DFT results

When the point defect Cr(In) in cubic In₂O₃ (charge +1, spin 1, on the In site with 6 O at a mean 2.19 Å, about C2 symmetry, nucleus: In with 6 O at 2.16 to 2.30 Å, 3.79 Å from the atom with the most spin, mean of 2 alike) is calculated with DD-PBE0 on HSE06 geometries (remark: the isotropic part lacks core polarization), the isotropic ¹¹⁵In hyperfine coupling a is 10.2 MHz and the axial ¹¹⁵In hyperfine coupling b (A∥ = a + 2b) is 0.46 MHz.

We ran PBE0-D3(BJ)/SMD//B3LYP-D4 on the aqueous cleavage of the Si-F bond of Si(OSiH3)3-F (a cluster model of fluorinated SiO2) by water (helped by HF) (3 further explicit waters, etchant at 1 mol/L, associative path) (remark: this method missed its lab check) and found that its Gibbs energy of the reactant complex relative to the separated reactants (25 °C) is 27.6 kJ/mol, its Gibbs energy of the intermediate relative to the separated reactants (adduct, 25 °C) is 68.1 kJ/mol, its Gibbs energy of the second transition state relative to the separated reactants (Si-F breaks, 25 °C) is 83.4 kJ/mol and its Gibbs energy of the product complex relative to the separated reactants (25 °C) is 39.4 kJ/mol.

When polar orthorhombic (Pca21) ZrO2 with Ti on 9.38% of the cation sites (stress-free, one quasi-random Zr29Ti3O64 cell) is calculated with DFT (PBEsol) (remark: not checked against measurements), the lattice constant a is 5.257 Å, the lattice constant b is 5.020 Å and the lattice constant c is 5.052 Å.

When an In atom (bonded to 6 O at 2.17 to 2.29 Å) in non-crystalline In–Ga–Zn oxide with [In]:[Ga]:[Zn] = 10:1:1 (pristine structure from quench run 4) is calculated with LAK on r²SCAN geometries (remark: such values missed their lab check, which had only other elements; a learned potential made the glass), the quadrupole coupling C_Q of ¹¹⁵In is 157 MHz.

When Zn on Si's site in Si2ON2 (Cmc21) is calculated with DFT (r2SCAN) (remark: this charge state isn't settled), the distance from the Zn atom to its nearest neighbour, O (charge +2) is 1.79 Å, the displacement of the Zn atom from the lattice site (charge +2) is 1.30 Å, the distance from the Zn atom to its nearest neighbour, O (charge -1) is 1.85 Å, the displacement of the Zn atom from the lattice site (charge -1) is 0.16 Å, the distance from the Zn atom to its nearest neighbour, O (charge -2) is 1.89 Å and the displacement of the Zn atom from the lattice site (charge -2) is 0.09 Å.

When the gas-phase ion-pair formation e⁻ + SnH3Ph → SnH2Ph⁺ + H⁻ + e⁻ is calculated with PBE0-D3(BJ)//ωB97X-D3(BJ) (remark: not checked against measurements), the thermochemical threshold energy at 0 K is 9.19 eV.

We ran r²SCAN+rVV10//rev-vdW-DF2 on the cyclo[CH(SiI₃)CHCHCHCH](a) → cyclo[CH(SiI₂)CHCHCHCH](a) + I(a) step on a Mo₃Si(110) slab with Si termination (remark: not checked against measurements) and found that its reaction energy (each species adsorbed separately) is -1.04 eV.

We ran RPBE//rev-vdW-DF2 on the reaction SiHCl3* → SiHCl2* + Cl* on Mo(111) (remark: it probably has a faster way to split; the saddle is mainly another motion than the bond's breaking) and found that its energy of the transition state relative to the gas-phase reactant is 0.49 eV.

We ran a collision-limit estimate on ωB97M(2)//PBE0-D3(BJ) on the gas-phase reaction GaF3(PMe3) → GaF3 + PMe3 (remark: not checked against measurements) and found that its log10 of an upper bound on the high-pressure rate constant in s⁻¹ (200 °C) is 0.2, its log10 of an upper bound on the high-pressure rate constant in s⁻¹ (300 °C) is 3.3 and its log10 of an upper bound on the high-pressure rate constant in s⁻¹ (400 °C) is 5.4.

When gaseous HfCl3(OH) (name: trichloro(hydroxo)hafnium) is calculated with CCSD(T)//ωB97X-D3(BJ) (remark: not checked against measurements), the vertical ionization energy is 11.74 eV, the adiabatic ionization energy is 11.17 eV, the adiabatic electron affinity is 0.65 eV and the anion vertical detachment energy is 2.10 eV.

When wurtzite Al0.83Sc0.17N with Y on 8.33% of the cation sites (stress-free, one quasi-random Al36Sc8Y4N48 cell, uniform polarization reversal through the layered hexagonal structure) is calculated with r²SCAN+rVV10 (remark: not checked against measurements), the switching barrier is 153.4 meV per formula unit and the energy of the reversed state relative to the start, with the dopants left in place is 4.1 meV per formula unit.

We ran DFT (r2SCAN) on F on O's site in amorphous In-Ga oxide (In:Ga = 1:1) (at an O site originally bonded to Ga at 1.84 Å, In at 2.02 Å, In at 2.21 Å) (remark: a learned potential made the glass; not checked against measurements; one site in one model; in a larger cell the conduction band may take its electrons) and found that its transition level below conduction band (+1/-1) is -0.79 eV.